Calculated properties

C10H6O4 [P21/c, No. 14] | r2SCAN+rVV10 | per-atom electron population of the occupied C(2p) states: 2.5 | DOS-weighted average of E − E_VBM over occupied C 2p states: -5.51 eV | per-atom electron population of the occupied H(1s) states: 0.7 | DOS-weighted average of E − E_VBM over occupied H 1s states: -6.83 eV | per-atom electron population of the occupied O(2p) states: 4.3 | DOS-weighted average of E − E_VBM over occupied O 2p states: -4.78 eV
europium molybdate [Pba2, No. 32] | DFT-r2SCAN | per-atom electron population of the occupied O(2p) states: 4.7 | DOS-weighted average of E − E_VBM over occupied O 2p states: -1.97 eV
MgRhAuZn intermetallic [F-43m, No. 216] | DFT-r2SCAN | per-atom electron population of the occupied Rh(4d) states: 8.9 | centre of gravity of the occupied Rh 4d states with respect to the Fermi energy: -2.21 eV | per-atom electron population of the occupied Au(5d) states: 9.8 | centre of gravity of the occupied Au 5d states with respect to the Fermi energy: -5.48 eV | per-atom electron population of the occupied Zn(3d) states: 10 | centre of gravity of the occupied Zn 3d states with respect to the Fermi energy: -7.54 eV
La6Ge2PN [P21/c, No. 14] | r2SCAN+rVV10 | per-atom electron population of the occupied Ge(4p) states: 3.0 | centre of gravity of the occupied Ge 4p states with respect to the Fermi energy: -1.59 eV | per-atom electron population of the occupied P(3p) states: 3.7 | centre of gravity of the occupied P 3p states with respect to the Fermi energy: -2.53 eV | per-atom electron population of the occupied N(2p) states: 3.9 | centre of gravity of the occupied N 2p states with respect to the Fermi energy: -2.96 eV
RbGaZrCl6 [P-31c] | r2SCAN+rVV10 | per-atom electron population of the occupied Rb(4p) states: 6.0 | DOS-weighted average of E − E_VBM over occupied Rb 4p states: -9.46 eV | per-atom electron population of the occupied Ga(4s) states: 1.9 | DOS-weighted average of E − E_VBM over occupied Ga 4s states: -2.23 eV | per-atom electron population of the occupied Ga(4p) states: 0.8 | per-atom electron population of the occupied Zr(4d) states: 2.4
neptunium tin fluoride NpSn2F8 [C2/m, No. 12] | r2SCAN+rVV10 | per-atom electron population of the occupied Sn(5p) states: 0.7 | DOS-weighted average of E − E_VBM over occupied Sn 5p states: -4.69 eV | per-atom electron population of the occupied F(2p) states: 5.5 | DOS-weighted average of E − E_VBM over occupied F 2p states: -4.46 eV
vanadium aluminum arsenide V6AlAs [Pm-3, No. 200] | DFT-r2SCAN | per-atom electron population of the occupied V(3d) states: 4.0 | centre of gravity of the occupied V 3d states with respect to the Fermi energy: -1.44 eV | per-atom electron population of the occupied Al(3p) states: 2.6 | centre of gravity of the occupied Al 3p states with respect to the Fermi energy: -2.54 eV | per-atom electron population of the occupied As(4s) states: 1.5 | centre of gravity of the occupied As 4s states with respect to the Fermi energy: -12.47 eV
BaAgInBi2 intermetallic [I-4m2, No. 119] | r2SCAN+rVV10 | per-atom electron population of the occupied Ba(5p) states: 6.0 | centre of gravity of the occupied Ba 5p states with respect to the Fermi energy: -14.61 eV | per-atom electron population of the occupied Ag(4d) states: 9.9 | centre of gravity of the occupied Ag 4d states with respect to the Fermi energy: -4.90 eV | per-atom electron population of the occupied In(5s) states: 1.2 | centre of gravity of the occupied In 5s states with respect to the Fermi energy: -5.95 eV
C10H6Br2O2 [P21/c, No. 14] | r2SCAN+rVV10 | per-atom electron population of the occupied Br(4p) states: 5.0 | DOS-weighted average of E − E_VBM over occupied Br 4p states: -1.97 eV
calcium iridium gallium germanide Ca2Ir4Ga3Ge [P-4m2, No. 115] | DFT-r2SCAN | per-atom electron population of the occupied Ge(4s) states: 1.4 | centre of gravity of the occupied Ge 4s states with respect to the Fermi energy: -9.37 eV | per-atom electron population of the occupied Ge(4p) states: 2.7 | centre of gravity of the occupied Ge 4p states with respect to the Fermi energy: -4.17 eV
CaCuGe3 [C2/m] | DFT-r2SCAN | per-atom electron population of the occupied Cu(3d) states: 9.7 | centre of gravity of the occupied Cu 3d states with respect to the Fermi energy: -3.99 eV | per-atom electron population of the occupied Ge(4s) states: 1.5 | centre of gravity of the occupied Ge 4s states with respect to the Fermi energy: -8.83 eV | per-atom electron population of the occupied Ge(4p) states: 3.0 | centre of gravity of the occupied Ge 4p states with respect to the Fermi energy: -3.40 eV
Sn3TeSeS [P21/m, No. 11] | r2SCAN+rVV10 | per-atom electron population of the occupied Sn(5s) states: 1.8 | DOS-weighted average of E − E_VBM over occupied Sn 5s states: -6.10 eV | per-atom electron population of the occupied Sn(5p) states: 1.9 | per-atom electron population of the occupied Te(5s) states: 1.8 | DOS-weighted average of E − E_VBM over occupied Te 5s states: -11.03 eV | per-atom electron population of the occupied Te(5p) states: 4.4
NaTlIn2I8 [I-4m2] | r2SCAN+rVV10 | per-atom electron population of the occupied I(5p) states: 5.3 | DOS-weighted average of E − E_VBM over occupied I 5p states: -1.13 eV
Ca5Mg2In intermetallic [Pbam, No. 55] | DFT-r2SCAN | per-atom electron population of the occupied In(5s) states: 1.7 | centre of gravity of the occupied In 5s states with respect to the Fermi energy: -5.21 eV | per-atom electron population of the occupied In(5p) states: 3.7 | centre of gravity of the occupied In 5p states with respect to the Fermi energy: -1.24 eV
potassium thulium scandium sulfide K3TmSc2S6 [C2/m, No. 12] | DFT-r2SCAN | per-atom electron population of the occupied K(3p) states: 6.0 | DOS-weighted average of E − E_VBM over occupied K 3p states: -13.12 eV | per-atom electron population of the occupied Tm(5d) states: 1.8 | per-atom electron population of the occupied Sc(3d) states: 1.5 | per-atom electron population of the occupied S(3p) states: 5.0 | DOS-weighted average of E − E_VBM over occupied S 3p states: -1.73 eV
yttrium magnesium iridium germanide Y2MgIr4Ge3 [P-4m2, No. 115] | DFT-r2SCAN | per-atom electron population of the occupied Ge(4p) states: 3.0 | centre of gravity of the occupied Ge 4p states with respect to the Fermi energy: -4.23 eV